First-principles data

| formula | space group | method | result |
|---|---|---|---|
| N$_{2}$H$_{8}$ZnF$_{4}$ | P2$_{1}$/c | r2SCAN+rVV10 | occupation n_2p per N atom 4.2; barycentre of the filled part of the N 2p band referenced to the valence band edge E$_{v}$ -6.74 eV; occupation n_1s per H atom 0.4; barycentre of the filled part of the H 1s band referenced to the valence band edge E$_{v}$ -6.89 eV; occupation n_3d per Zn atom 10; barycentre of the filled part of the Zn 3d band referenced to the valence band edge E$_{v}$ -3.19 eV |
| WLa$_{2}$BaO$_{7}$ | P2$_{1}$/c | r2SCAN meta-GGA | occupation n_5d per W atom 3.0; barycentre of the filled part of the W 5d band referenced to the valence band edge E$_{v}$ -4.03 eV; occupation n_2p per O atom 4.9; barycentre of the filled part of the O 2p band referenced to the valence band edge E$_{v}$ -1.85 eV |
| Cu$_{6}$Pd$_{12}$Ge | R-3 | r2SCAN meta-GGA | occupation n_4p per Ge atom 2.6; occupied Ge 4p band center relative to the Fermi level -4.41 eV |
| Ca2Ru2SnSi | P4mm | r2SCAN meta-GGA | occupation n_4d per Ru atom 7.7; occupied Ru 4d band center relative to the Fermi level -2.00 eV; occupation n_5s per Sn atom 1.5; occupied Sn 5s band center relative to the Fermi level -7.72 eV; occupation n_5p per Sn atom 3.2; occupied Sn 5p band center relative to the Fermi level -2.61 eV |